Relaxed structures from a DFT study of B on C's site next to interstitial H in SiC (P63mc)

They can include metastable forms and reference structures, such as a clean host or a free molecule. Learned potentials proposed many of the starting structures, and made any amorphous part.

A periodic cell (BC79HSi80, charge -2), relaxed in HSE06:
161
Lattice="-6.1558 10.6622 0 7.6948 -2.6655 -10.0772 -12.3116 -5.3311 0" pbc="T T T"
Si -6.146 -5.337 -10.06
Si -0.008 -5.338 -10.052
Si -7.692 -2.667 -10.075
Si -4.618 -2.667 -10.075
Si -1.538 -2.67 -10.076
Si 1.536 -2.668 -10.075
Si -6.164 0.003 -10.071
Si -3.081 0 -10.075
Si 3.085 0 -10.073
Si -4.621 2.67 -10.071
Si -1.537 2.665 -10.076
Si 1.547 2.668 -10.074
Si -3.081 5.332 -10.074
Si 0.005 5.332 -10.076
C -10.819 2.641 -8.255
C -7.649 2.643 -8.252
C -6.127 -5.35 -8.179
C -3.08 -5.254 -8.245
C -7.689 -2.671 -8.189
C -4.624 -2.655 -8.187
C -1.534 -2.653 -8.187
C 1.533 -2.669 -8.187
C 4.607 -2.667 -8.192
C -9.233 -0.006 -8.216
C -6.158 -0.003 -8.185
C -3.079 0.002 -8.185
C 0.004 0.003 -8.188
C 3.084 -0.005 -8.186
C -4.607 2.668 -8.186
C -1.535 2.664 -8.187
C 1.543 2.666 -8.188
C -6.182 5.315 -8.173
C -3.082 5.33 -8.186
C -0.002 5.324 -8.189
Si -6.15 -3.576 -7.56
Si -0.009 -3.574 -7.559
Si -3.08 -3.539 -7.571
Si -7.709 -0.883 -7.557
Si -4.626 -0.887 -7.557
Si -1.536 -0.886 -7.559
Si 1.543 -0.891 -7.56
Si 4.641 -0.887 -7.561
Si -9.233 1.836 -7.569
Si -6.157 1.781 -7.563
Si -3.076 1.78 -7.558
Si 0.007 1.779 -7.559
Si 3.084 1.776 -7.561
Si -4.638 4.447 -7.557
Si -1.538 4.443 -7.559
Si 1.555 4.452 -7.558
Si -3.082 7.109 -7.56
Si 0 7.109 -7.567
Si -4.497 -6.282 -7.524
Si -7.816 4.382 -7.523
H -9.233 3.594 -6.944
C -7.701 -6.219 -5.662
C -9.233 -3.558 -5.665
C -6.158 -3.555 -5.661
C -3.081 -3.551 -5.668
C -10.784 -0.92 -5.663
C -7.685 -0.916 -5.662
C -4.618 -0.888 -5.662
C -1.541 -0.89 -5.664
C 1.539 -0.886 -5.665
C -12.345 1.781 -5.668
C -6.121 1.783 -5.664
C -3.065 1.778 -5.663
C 0 1.766 -5.665
C -4.608 4.446 -5.659
C -1.536 4.443 -5.665
C -6.153 7.12 -5.662
C -3.088 7.11 -5.665
B -9.233 1.761 -5.644
C -10.805 4.474 -5.632
C -7.661 4.479 -5.631
Si -12.301 0.007 -5.05
Si -6.162 -5.324 -5.034
Si -7.688 -2.668 -5.046
Si -4.619 -2.668 -5.045
Si -1.544 -2.67 -5.046
Si -9.234 -0.027 -5.019
Si -6.165 0.007 -5.048
Si -3.081 0 -5.045
Si -0.003 -0.004 -5.044
Si 3.079 0 -5.044
Si -10.789 2.678 -5.024
Si -7.678 2.68 -5.023
Si -4.607 2.667 -5.042
Si -1.532 2.667 -5.046
Si 1.536 2.658 -5.043
Si -9.235 5.322 -5.037
Si -6.146 5.343 -5.034
Si -3.074 5.332 -5.043
Si -4.621 8 -5.045
Si -1.546 7.996 -5.045
C -9.234 -5.331 -3.154
C -10.772 -2.669 -3.152
C -7.694 -2.668 -3.154
C -12.309 0.003 -3.155
C -6.158 0.001 -3.151
C -3.081 -0.001 -3.155
C -0.003 -0.003 -3.157
C -13.853 2.667 -3.152
C -1.536 2.667 -3.16
C -3.072 5.332 -3.152
C -7.698 7.995 -3.155
C -4.617 7.996 -3.158
C -4.619 -2.666 -3.15
C -9.234 -0.025 -3.115
C -10.792 2.674 -3.115
C -7.674 2.675 -3.115
C -4.61 2.668 -3.147
C -12.318 5.334 -3.141
C -9.234 5.333 -3.141
C -6.146 5.337 -3.141
Si -10.774 -4.443 -2.521
Si -7.693 -4.438 -2.519
Si -12.311 -1.774 -2.526
Si -9.23 -1.783 -2.508
Si -6.161 -1.777 -2.519
Si -3.08 -1.779 -2.521
Si -13.846 0.891 -2.521
Si -10.767 0.89 -2.518
Si -7.7 0.891 -2.518
Si -4.621 0.89 -2.522
Si -1.543 0.891 -2.527
Si -9.234 3.549 -2.519
Si -15.39 3.553 -2.524
Si -12.317 3.558 -2.506
Si -6.149 3.558 -2.506
Si -3.072 3.554 -2.518
Si -10.774 6.218 -2.517
Si -7.693 6.217 -2.518
Si -4.611 6.22 -2.519
Si -6.157 8.88 -2.526
C -10.775 -4.44 -0.634
C -12.317 -1.773 -0.639
C -9.227 -1.782 -0.624
C -6.16 -1.779 -0.622
C -13.85 0.891 -0.625
C -10.774 0.887 -0.618
C -7.694 0.888 -0.619
C -4.62 0.888 -0.626
C -1.548 0.892 -0.644
C -15.391 3.55 -0.64
C -12.319 3.558 -0.611
C -9.233 3.555 -0.617
C -6.146 3.557 -0.612
C -3.071 3.552 -0.623
C -13.845 6.225 -0.636
C -10.772 6.22 -0.621
C -7.692 6.218 -0.622
C -4.611 6.215 -0.633
C -9.234 8.884 -0.625
C -6.156 8.878 -0.642
Si -10.774 -2.652 -0.011
Si -3.077 0.002 -0.002
Si -0.012 -0.003 -0.018
Si -7.691 2.666 0
Si -15.379 5.331 -0.015
Si -4.616 7.993 0

A periodic cell (BC79HSi80, charge -1, net moment 1 μB), relaxed in HSE06:
161
Lattice="-6.1558 10.6622 0 7.6948 -2.6655 -10.0772 -12.3116 -5.3311 0" pbc="T T T"
Si -6.156 -0.002 -10.076
Si -3.081 -0.003 -10.07
Si -4.636 2.666 -10.054
Si -3.087 5.348 -10.054
Si 0 5.333 -10.072
C -6.157 -5.331 -8.198
C -3.072 -5.335 -8.198
C -7.694 -2.668 -8.191
C -4.618 -2.668 -8.197
C -1.532 -2.66 -8.204
C 1.541 -2.661 -8.188
C 4.617 -2.661 -8.186
C -9.233 -0.004 -8.191
C -6.155 -0.007 -8.185
C -3.082 -0.005 -8.181
C 0.002 0.002 -8.188
C 3.08 0.001 -8.188
C -10.774 2.658 -8.203
C -7.695 2.653 -8.202
C -4.625 2.661 -8.172
C -1.541 2.665 -8.188
C 1.541 2.666 -8.187
C -6.147 5.335 -8.201
C -3.077 5.342 -8.171
C 0.001 5.334 -8.182
Si -4.621 -6.23 -7.576
Si -6.152 -3.557 -7.557
Si 0.001 -3.552 -7.561
Si -3.07 -3.546 -7.576
Si -7.694 -0.893 -7.556
Si -1.538 -0.888 -7.558
Si 1.54 -0.885 -7.556
Si 4.622 -0.885 -7.551
Si -9.235 1.775 -7.562
Si -6.158 1.769 -7.551
Si -3.079 1.774 -7.554
Si -0.001 1.779 -7.559
Si 3.079 1.777 -7.556
Si -7.675 4.43 -7.587
Si -4.615 4.443 -7.553
Si -1.538 4.442 -7.555
Si 1.539 4.442 -7.557
Si 0 7.109 -7.556
Si -4.616 -0.898 -7.547
Si -3.076 7.116 -7.548
C -7.678 -6.216 -5.655
C -9.23 -3.555 -5.661
C -6.154 -3.557 -5.665
C -3.053 -3.551 -5.703
C -10.769 -0.89 -5.662
C -7.691 -0.894 -5.661
C -4.61 -0.909 -5.653
C -1.533 -0.888 -5.665
C 1.544 -0.887 -5.662
C -12.31 1.773 -5.663
C -9.23 1.772 -5.668
C -6.149 1.762 -5.662
C -3.076 1.772 -5.66
C 0.003 1.778 -5.664
C -10.765 4.419 -5.703
C -7.638 4.409 -5.717
C -4.605 4.44 -5.662
C -1.535 4.44 -5.662
C -6.149 7.107 -5.667
C -3.073 7.112 -5.657
Si -9.178 5.298 -5.157
Si -9.225 -5.333 -5.037
Si -6.117 -5.322 -5.019
Si -10.77 -2.667 -5.04
Si -7.688 -2.671 -5.036
Si -4.605 -2.706 -5.019
Si -1.534 -2.668 -5.041
Si -9.228 -0.001 -5.038
Si -6.148 -0.012 -5.035
Si -3.077 -0.008 -5.037
Si 0.002 0.002 -5.039
Si -13.843 2.669 -5.035
Si -10.768 2.663 -5.041
Si -7.688 2.653 -5.041
Si -4.616 2.662 -5.038
Si -1.539 2.663 -5.039
Si -6.143 5.33 -5.042
Si -3.072 5.332 -5.038
Si 0.002 5.329 -5.039
Si -4.614 7.996 -5.037
H -10.186 5.878 -3.924
C -10.774 -2.663 -3.152
C -12.317 -0.012 -3.151
C -9.236 -0.002 -3.151
C 0.001 0.012 -3.152
C -10.797 2.635 -3.151
C -7.696 2.651 -3.158
C -1.543 2.664 -3.151
B -9.261 5.347 -3.172
C -6.139 5.341 -3.158
C -3.072 5.331 -3.151
C -7.681 8.033 -3.152
C -4.616 8.001 -3.15
C -9.247 -5.332 -3.15
C -7.697 -2.665 -3.145
C -4.635 -2.638 -3.122
C -6.159 0.006 -3.149
C -3.081 0.004 -3.148
C -13.852 2.663 -3.148
C -4.624 2.67 -3.149
C -12.348 5.331 -3.122
Si -10.777 -4.439 -2.524
Si -7.714 -4.447 -2.516
Si -12.316 -1.781 -2.523
Si -9.236 -1.775 -2.522
Si -6.159 -1.759 -2.516
Si -3.082 -1.774 -2.511
Si -13.85 0.886 -2.523
Si -10.783 0.878 -2.523
Si -7.695 0.891 -2.529
Si -4.621 0.892 -2.521
Si -1.544 0.889 -2.524
Si -9.253 3.532 -2.523
Si -15.39 3.553 -2.522
Si -12.315 3.555 -2.51
Si -6.176 3.567 -2.524
Si -3.084 3.555 -2.523
Si -7.684 6.247 -2.524
Si -4.613 6.221 -2.528
Si -6.153 8.899 -2.524
Si -10.851 6.264 -2.424
C -10.777 -4.442 -0.629
C -12.315 -1.779 -0.628
C -9.237 -1.774 -0.629
C -6.162 -1.766 -0.62
C -13.853 0.888 -0.627
C -10.778 0.886 -0.627
C -7.696 0.894 -0.631
C -4.62 0.892 -0.624
C -1.543 0.889 -0.628
C -9.246 3.545 -0.612
C -15.39 3.551 -0.628
C -12.314 3.556 -0.613
C -6.163 3.559 -0.626
C -3.082 3.555 -0.628
C -13.862 6.223 -0.619
C -10.806 6.239 -0.554
C -7.692 6.233 -0.612
C -4.618 6.22 -0.629
C -9.237 8.887 -0.613
C -6.156 8.887 -0.628
Si -10.774 -2.666 -0.007
Si -7.696 -2.66 -0.006
Si -12.315 -0.001 -0.005
Si -9.233 0.005 -0.011
Si -6.161 0.008 -0.001
Si -3.081 0.003 0.001
Si -0.003 -0.003 -0.009
Si -7.704 2.67 -0.002
Si -4.623 2.67 -0.003
Si -1.544 2.666 -0.006
Si -15.396 5.326 -0.007
Si -9.239 5.333 -0.01
Si -6.162 5.337 -0.002
Si -3.081 5.332 -0.004
Si -4.619 7.995 -0.005

A periodic cell (BC79HSi80), relaxed in HSE06:
161
Lattice="-6.1558 10.6622 0 7.6948 -2.6655 -10.0772 -12.3116 -5.3311 0" pbc="T T T"
Si -3.08 -0.005 -10.073
Si -4.634 2.66 -10.054
Si 1.54 2.669 -10.076
Si -3.082 5.348 -10.054
Si 0.002 5.334 -10.074
C -6.158 -5.331 -8.196
C -3.074 -5.334 -8.193
C -7.693 -2.668 -8.188
C -4.619 -2.666 -8.195
C -1.534 -2.662 -8.199
C 1.54 -2.663 -8.187
C 4.616 -2.664 -8.188
C -9.233 -0.002 -8.19
C -6.156 -0.004 -8.187
C -3.081 -0.003 -8.185
C 0.002 0.001 -8.188
C 3.078 0.001 -8.188
C -10.774 2.659 -8.198
C -7.694 2.655 -8.198
C -4.623 2.662 -8.174
C -1.538 2.664 -8.19
C 1.541 2.665 -8.186
C -6.148 5.334 -8.198
C -3.077 5.338 -8.174
C 0.001 5.332 -8.186
Si -4.624 -6.228 -7.579
Si -6.154 -3.556 -7.559
Si 0.001 -3.552 -7.561
Si -3.074 -3.545 -7.579
Si -7.695 -0.892 -7.557
Si -4.617 -0.893 -7.556
Si -1.537 -0.886 -7.56
Si 1.539 -0.887 -7.557
Si 4.617 -0.887 -7.557
Si -9.235 1.774 -7.562
Si -6.158 1.77 -7.553
Si -3.077 1.775 -7.556
Si 0.001 1.778 -7.558
Si 3.079 1.777 -7.556
Si -7.677 4.431 -7.589
Si -4.615 4.443 -7.553
Si -1.537 4.441 -7.557
Si 1.539 4.442 -7.558
Si -3.077 7.114 -7.55
Si -0.002 7.107 -7.559
C -7.69 -6.219 -5.66
C -9.232 -3.555 -5.661
C -6.152 -3.557 -5.661
C -3.066 -3.552 -5.693
C -10.771 -0.889 -5.663
C -7.694 -0.892 -5.662
C -4.614 -0.897 -5.659
C -1.537 -0.885 -5.667
C 1.54 -0.888 -5.662
C -12.314 1.773 -5.666
C -9.233 1.774 -5.666
C -6.152 1.767 -5.661
C -3.078 1.775 -5.662
C 0.001 1.779 -5.664
C -10.77 4.43 -5.693
C -7.646 4.414 -5.704
C -4.609 4.442 -5.661
C -1.537 4.44 -5.664
C -6.153 7.108 -5.666
C -3.077 7.111 -5.659
Si -9.176 5.297 -5.186
Si -6.15 -5.332 -5.036
Si -7.694 -2.668 -5.037
Si -4.613 -2.672 -5.036
Si -1.534 -2.66 -5.044
Si -9.233 -0.003 -5.039
Si -6.154 -0.006 -5.037
Si -3.077 -0.001 -5.038
Si 0.001 0.004 -5.04
Si 3.078 0 -5.038
Si -13.849 2.665 -5.037
Si -10.775 2.658 -5.043
Si -7.689 2.651 -5.038
Si -4.616 2.664 -5.038
Si -1.539 2.664 -5.039
Si 1.54 2.666 -5.04
Si -6.141 5.333 -5.038
Si -3.073 5.332 -5.039
Si -0.001 5.327 -5.04
Si -4.616 7.999 -5.038
H -10.073 5.813 -3.843
C -9.245 -5.331 -3.15
C -10.774 -2.663 -3.151
C -12.32 -0.013 -3.152
C -9.236 -0.001 -3.151
C -6.159 0.004 -3.15
C 0.002 0.014 -3.152
C -10.806 2.628 -3.155
C -7.695 2.652 -3.151
C -1.545 2.663 -3.151
B -9.237 5.333 -3.153
C -6.141 5.34 -3.15
C -3.073 5.332 -3.151
C -7.68 8.044 -3.156
C -4.618 8 -3.15
C -7.698 -2.665 -3.147
C -4.633 -2.649 -3.134
C -3.083 0.005 -3.149
C -13.855 2.665 -3.149
C -4.623 2.67 -3.15
C -12.337 5.335 -3.133
Si -10.777 -4.436 -2.522
Si -7.716 -4.444 -2.517
Si -12.318 -1.783 -2.521
Si -9.237 -1.776 -2.521
Si -6.164 -1.761 -2.516
Si -3.08 -1.769 -2.514
Si -13.851 0.886 -2.52
Si -10.787 0.87 -2.522
Si -7.694 0.887 -2.521
Si -4.621 0.894 -2.519
Si -1.543 0.89 -2.521
Si -9.27 3.495 -2.521
Si -15.392 3.553 -2.521
Si -12.319 3.551 -2.514
Si -6.166 3.561 -2.519
Si -3.082 3.556 -2.521
Si -4.609 6.221 -2.52
Si -7.661 6.28 -2.521
Si -6.148 8.906 -2.522
Si -10.866 6.272 -2.409
C -10.775 -4.443 -0.627
C -12.314 -1.779 -0.627
C -9.235 -1.776 -0.627
C -6.157 -1.771 -0.622
C -13.851 0.888 -0.626
C -10.776 0.885 -0.626
C -7.694 0.889 -0.627
C -4.619 0.891 -0.624
C -1.541 0.888 -0.626
C -9.239 3.541 -0.616
C -15.39 3.551 -0.627
C -12.313 3.554 -0.618
C -6.16 3.557 -0.624
C -3.081 3.555 -0.627
C -13.856 6.22 -0.621
C -10.793 6.231 -0.56
C -7.686 6.229 -0.617
C -4.615 6.22 -0.624
C -9.235 8.886 -0.618
C -6.155 8.887 -0.627
Si -10.773 -2.666 -0.006
Si -7.694 -2.662 -0.006
Si -12.315 -0.002 -0.005
Si -9.233 0.002 -0.007
Si -6.157 0.005 0.001
Si -3.08 0.003 0
Si -0.002 -0.002 -0.006
Si -13.852 2.663 0
Si -7.697 2.665 0.001
Si -4.62 2.668 -0.002
Si -1.543 2.666 -0.006
Si -15.394 5.326 -0.006
Si -9.228 5.327 -0.007
Si -3.078 5.331 -0.001
Si -4.617 7.996 -0.003

A periodic cell (BC79HSi80, charge -2), relaxed in HSE06:
161
Lattice="-6.1558 10.6622 0 7.6948 -2.6655 -10.0772 -12.3116 -5.3311 0" pbc="T T T"
Si 0.002 -5.331 -10.075
Si 1.541 -2.669 -10.074
Si 4.62 -2.67 -10.073
Si -6.148 -0.003 -10.073
Si -3.074 -0.01 -10.064
Si 0 -0.006 -10.07
Si -7.693 2.663 -10.076
Si -4.612 2.669 -10.073
Si 1.543 2.669 -10.072
Si -3.079 5.322 -10.074
Si 0.008 5.329 -10.068
C -6.155 -5.33 -8.203
C -3.073 -5.335 -8.2
C -7.703 -2.663 -8.209
C -4.618 -2.67 -8.201
C -1.527 -2.664 -8.205
C 1.546 -2.665 -8.183
C 4.622 -2.662 -8.184
C -9.233 -0.002 -8.19
C -6.154 -0.008 -8.184
C -3.081 -0.011 -8.175
C 0.009 -0.005 -8.179
C 3.085 -0.002 -8.186
C -10.771 2.656 -8.205
C -7.694 2.658 -8.192
C -4.62 2.659 -8.18
C -1.538 2.661 -8.191
C 1.544 2.662 -8.182
C -6.15 5.331 -8.19
C -3.074 5.335 -8.179
C 0.004 5.333 -8.178
Si -4.617 -6.229 -7.57
Si 0.003 -3.556 -7.555
Si -6.166 -3.549 -7.572
Si -3.069 -3.55 -7.569
Si -7.694 -0.892 -7.557
Si -1.535 -0.893 -7.553
Si -9.234 1.777 -7.556
Si -3.077 1.771 -7.556
Si 0 1.776 -7.559
Si 3.081 1.775 -7.555
Si -7.688 4.437 -7.555
Si -4.614 4.439 -7.553
Si -1.537 4.437 -7.559
Si 1.541 4.441 -7.554
Si 0.004 7.109 -7.552
Si -4.616 -0.904 -7.534
Si 1.547 -0.889 -7.55
Si 4.629 -0.884 -7.537
Si -6.155 1.77 -7.55
Si -3.071 7.109 -7.55
C -7.667 -6.206 -5.651
C -9.242 -3.555 -5.661
C -6.215 -3.522 -5.716
C -3.038 -3.537 -5.715
C -10.77 -0.89 -5.66
C -7.7 -0.885 -5.663
C -1.53 -0.888 -5.661
C 1.548 -0.889 -5.657
C -12.309 1.771 -5.66
C -9.231 1.773 -5.662
C -6.153 1.765 -5.659
C -3.077 1.767 -5.659
C 0 1.777 -5.662
C -10.771 4.4 -5.716
C -7.677 4.431 -5.687
C -4.609 4.439 -5.66
C -1.536 4.436 -5.662
C -6.144 7.106 -5.661
C -3.067 7.11 -5.657
C -4.615 -0.924 -5.649
Si -9.211 -5.335 -5.038
Si -6.059 -5.268 -5
Si -4.623 -2.782 -5
Si -7.703 -2.662 -5.047
Si -1.537 -2.672 -5.039
Si -9.229 0.004 -5.037
Si -6.142 -0.02 -5.038
Si -3.087 -0.023 -5.04
Si 0.005 -0.002 -5.039
Si -13.837 2.684 -5.037
Si -10.769 2.669 -5.038
Si -7.691 2.671 -5.035
Si -4.617 2.659 -5.04
Si -1.542 2.658 -5.041
Si 1.538 2.663 -5.04
Si -9.257 5.343 -5.041
Si -6.161 5.323 -5.036
Si -3.072 5.33 -5.04
Si 0.001 5.329 -5.039
Si -4.61 7.994 -5.037
H -4.66 -4.42 -4.427
C -10.771 -2.666 -3.151
C -12.31 -0.014 -3.151
C 0.005 0.008 -3.15
C -1.538 2.661 -3.151
C -3.061 5.327 -3.151
C -9.245 -5.331 -3.147
C -7.696 -2.667 -3.15
C -4.629 -2.615 -3.108
C -9.231 -0.005 -3.148
C -6.155 -0.004 -3.148
C -3.073 0 -3.147
C -10.784 2.636 -3.146
C -7.677 2.632 -3.147
C -13.848 2.659 -3.146
C -4.614 2.661 -3.149
C -12.368 5.314 -3.108
B -9.201 5.311 -3.118
C -6.113 5.331 -3.148
C -7.674 8.02 -3.146
C -4.608 7.998 -3.149
Si -10.773 -4.442 -2.522
Si -7.706 -4.45 -2.512
Si -12.312 -1.783 -2.522
Si -9.229 -1.779 -2.522
Si -6.152 -1.77 -2.513
Si -3.077 -1.781 -2.513
Si -13.842 0.886 -2.524
Si -10.775 0.881 -2.522
Si -7.683 0.882 -2.524
Si -4.615 0.882 -2.521
Si -1.54 0.884 -2.524
Si -9.225 3.524 -2.503
Si -15.383 3.553 -2.521
Si -12.308 3.554 -2.511
Si -6.16 3.555 -2.522
Si -3.077 3.551 -2.524
Si -10.788 6.227 -2.545
Si -7.664 6.226 -2.504
Si -4.602 6.216 -2.526
Si -6.151 8.891 -2.524
C -10.772 -4.445 -0.628
C -12.311 -1.782 -0.63
C -9.232 -1.779 -0.628
C -6.159 -1.775 -0.615
C -13.847 0.886 -0.629
C -10.772 0.88 -0.625
C -7.687 0.885 -0.626
C -4.614 0.886 -0.622
C -1.538 0.886 -0.628
C -12.306 3.548 -0.611
C -9.233 3.525 -0.591
C -15.383 3.551 -0.624
C -6.155 3.554 -0.62
C -3.078 3.552 -0.63
C -13.857 6.221 -0.614
C -10.789 6.227 -0.599
C -7.672 6.231 -0.592
C -4.612 6.22 -0.63
C -9.226 8.883 -0.611
C -6.149 8.885 -0.628
Si -10.77 -2.668 -0.002
Si -12.31 -0.004 -0.003
Si -9.226 0 -0.008
Si -4.616 2.664 0.001
Si -1.539 2.663 -0.004
Si -9.237 5.33 -0.025
Si -3.079 5.333 -0.01
Si -4.613 7.995 -0.003
Si -6.153 10.657 -0.007
